We ran an optimally tuned hybrid (PBE-based, with a spin-orbit correction) on ordered Mg$_{0.5}$Zn$_{0.5}$Te (P$\bar{4}$m2, No. 115) and found that its excess of the minimum direct energy gap over E$_{g}$ as predicted by the optimally tuned hybrid is 0.00 eV.
When MnInAsSe (R3m) is calculated with r2SCAN meta-GGA, the max. atomic moment is 4.28 μB, the J$_{s}$ is 0.00 T and the energy gain of the FM state over the most stable alternative spin configuration is -60 meV per magnetic atom.